Cs2PdH4 (P42/mnm) (+2.4% uniaxial strain along [001]) was studied in r²SCAN (remark: without LO-TO splitting), where its ω$_{max}$(Γ) equals 1866 1/cm. cubic Nd$_{3}$BaN (Pm-3m) was studied in r²SCAN, where its volume equals 28.6 Å³/atom. Within HSE06+BSE, InNbO4 (C2/m) is found to have an E$_{b}$^exc of the direct-exciton ground state of 1.037 eV, an E$_{X}$ (lowest bright state) of 4.573 eV and a n$_{BSE}$(589 nm) of 2.157. rhombohedral Ti$_{3}$S$_{3}$Se$_{2}$Te (R3) was studied in r2SCAN+D3(BJ) (remark: without LO-TO splitting), where its ω$_{max}$(Γ) equals 362 1/cm. Within PBEsol, trigonal CaAl$_{2}$Ge$_{2}$O$_{8}$ (P-3) is found to have a C$_{33}$ of 147.8 GPa, a C$_{44}$ of 29.88 GPa, a Poisson's ratio (Voigt–Reuss–Hill average) of 0.322, a polycrystalline longitudinal elastic wave velocity v$_{l}$ of 6.576 km/s, a polycrystalline transverse sound velocity of 3.367 km/s and a Debye temperature from elastic constants of 469.4 K. Within r²SCAN, PdCu2 (P-3m1) (remark: without LO-TO splitting) is found to have an ω$_{max}$(Γ) of 241 1/cm. Within HSE06, tetragonal Ga$_{7}$NP$_{6}$ (I-4m2) (remark: doubtful: it includes the strain energy of another functional's geometry) is found to have an E$_{f}$ of -0.42 eV atom⁻¹. tetragonal Sn$_{2}$SSe (I4$_{1}$/amd) was studied in SCAN, where its E$_{f}$ equals -0.37 eV atom⁻¹. Within optB88-vdW, trigonal Zr$_{4}$SSe$_{7}$ (P3m1) (remark: doubtful: it includes the strain energy of another functional's geometry) is found to have an E$_{f}$ of -1.46 eV atom⁻¹. Within PET-MAD-S 1.6 (machine-learned potential), trigonal NaLiSrSe$_{2}$ (P3m1) is found to have a volume of 25.7 Å³/atom. tetragonal Hg$_{2}$PbGeP$_{4}$ (I-4) was studied in LAK, where its volume equals 26.0 Å³/atom. YCuAu2 (P4/mmm) was studied in PET-OMAD-S (machine-learned potential), where its G$_{Hill}$ equals 20.51 GPa, its modulus of elasticity (Hill average) equals 57.79 GPa, its C$_{11}$ equals 132.3 GPa, its C$_{12}$ equals 83.18 GPa, its C$_{13}$ equals 98.27 GPa and its C$_{33}$ equals 129.8 GPa.